We ran r2SCAN meta-GGA on MgPt₁₅Si₂₄ [#156] and found that its cell volume per atom is 16 Å³ per atom.